## polar o-Hf$_{0.5}$Zr$_{0.5}$O$_2$ with 3.12% of the cations replaced by Mg and 1.56% of the O sites left vacant as compensation, single-domain (111) epitaxial film at -3% in-plane biaxial strain, single Zr$_{16}$Hf$_{15}$MgO$_{63}$ SQS, 1 ∥ long axis, 3 ∥ polarization defined relative to the fluorite phase
PBEsol results
remark: not checked against measurements
elastic constant C$_{44}$: 82 GPa
elastic constant C$_{55}$: 87 GPa
elastic constant C$_{66}$: 121 GPa

## polar orthorhombic (Pca21) ZrO2, (011) film at -2% biaxial strain, single domain, axis 1 the long one and 3 along the polarization as counted from fluorite
LDA results
remark: not checked against measurements
elastic constant C$_{44}$: 86 GPa
elastic constant C$_{55}$: 101 GPa
elastic constant C$_{66}$: 141 GPa

## polar orthorhombic (Pca21) ZrO2 with Al on 3.12% of the cation sites, Y on 3.12% of the cation sites and compensating vacancies on 1.56% of the O sites, stress-free, one quasi-random Zr30AlYO63 cell, single domain, axis 1 the long one and 3 along the polarization as counted from fluorite
r2SCAN results
remark: not checked against measurements
elastic constant C$_{44}$: 77 GPa
elastic constant C$_{55}$: 66 GPa
elastic constant C$_{66}$: 103 GPa

## polar orthorhombic (Pca21) Hf0.5Zr0.5O2 with Ge on 3.12% of the cation sites and Ti on 3.12% of the cation sites, stress-free, one quasi-random Hf15Zr15GeTiO64 cell, single domain, axis 1 the long one and 3 along the polarization as counted from fluorite
HSE06 results
remark: not checked against measurements
elastic constant C$_{44}$: 86 GPa
elastic constant C$_{55}$: 64 GPa
elastic constant C$_{66}$: 110 GPa

## Al-doped polar orthorhombic HfO$_2$ (Pca2₁) with Al on 12.5% of cation sites, compensating vacancies on 3.12% of O sites, and the dopants filling adjacent cation planes normal to b in turn, cell and ions relaxed to zero stress, Hf$_{28}$Al$_4$O$_{62}$ cell, single-domain state, 1 along the long axis, 3 along P measured from the fluorite phase
PBEsol results
remark: not checked against measurements
elastic constant C$_{44}$: 86 GPa
elastic constant C$_{55}$: 70 GPa
elastic constant C$_{66}$: 108 GPa

## Y- and Nb-codoped o-ZrO$_2$ (Pca2₁), Y at 6.25% and Nb at 6.25% of the cation sublattice, single-domain (001) epitaxial film at -2% in-plane biaxial strain, single Zr$_{28}$Y$_2$Nb$_2$O$_{64}$ SQS, 1 ∥ long axis, 3 ∥ polarization defined relative to the fluorite phase
LDA results
remark: not checked against measurements
elastic constant C$_{44}$: 86 GPa
elastic constant C$_{55}$: 99 GPa
elastic constant C$_{66}$: 144 GPa

## Pca2₁ Hf$_{0.5}$Zr$_{0.5}$O$_2$ with 18.8% Ce on the cation sites, fully relaxed, one Hf$_{13}$Zr$_{13}$Ce$_6$O$_{64}$ special quasirandom structure (SQS), single-domain, x_1 along the long axis and x_3 along P, with P referenced to fluorite
LDA results
remark: not checked against measurements
elastic constant C$_{44}$: 80 GPa
elastic constant C$_{55}$: 77 GPa
elastic constant C$_{66}$: 109 GPa

## Gd- and Ta-codoped o-Hf$_{0.5}$Zr$_{0.5}$O$_2$ (Pca2₁), Gd at 12.5% and Ta at 12.5% of the cation sublattice, fully relaxed, one Hf$_{12}$Zr$_{12}$Gd$_4$Ta$_4$O$_{64}$ special quasirandom structure (SQS), single-domain, x_1 along the long axis and x_3 along P, with P referenced to fluorite
r²SCAN+rVV10 results
remark: not checked against measurements
elastic constant C$_{44}$: 87 GPa
elastic constant C$_{55}$: 83 GPa
elastic constant C$_{66}$: 123 GPa

## polar orthorhombic (Pca21) ZrO2 with Ce on 6.25% of the cation sites, (111) film at +3% biaxial strain, one quasi-random Zr30Ce2O64 cell, single domain, axis 1 the long one and 3 along the polarization as counted from fluorite
r²SCAN+rVV10 results
remark: not checked against measurements
elastic constant C$_{44}$: 69 GPa
elastic constant C$_{55}$: 32 GPa
elastic constant C$_{66}$: 75 GPa

## polar orthorhombic (Pca21) Hf0.5Zr0.5O2 with La on 6.25% of the cation sites, Si on 3.12% of the cation sites and compensating vacancies on 1.56% of the O sites, stress-free, one quasi-random Zr15Hf14La2SiO63 cell, single domain, axis 1 the long one and 3 along the polarization as counted from fluorite
HSE06 results
remark: not checked against measurements
elastic constant C$_{44}$: 79 GPa
elastic constant C$_{55}$: 59 GPa
elastic constant C$_{66}$: 99 GPa

## polar orthorhombic (Pca21) Hf0.5Zr0.5O2 with Sn on 18.8% of the cation sites, stress-free, one quasi-random Hf13Zr13Sn6O64 cell, single domain, axis 1 the long one and 3 along the polarization as counted from fluorite
PBEsol results
remark: not checked against measurements
elastic constant C$_{44}$: 82 GPa
elastic constant C$_{55}$: 65 GPa
elastic constant C$_{66}$: 113 GPa

## polar o-ZrO$_2$ with 6.25% of the cations replaced by Ba and 3.12% of the O sites left vacant as compensation, fully relaxed, one Zr$_{30}$Ba$_2$O$_{62}$ special quasirandom structure (SQS), single-domain, x_1 along the long axis and x_3 along P, with P referenced to fluorite
LDA results
remark: not checked against measurements
elastic constant C$_{44}$: 82 GPa
elastic constant C$_{55}$: 79 GPa
elastic constant C$_{66}$: 102 GPa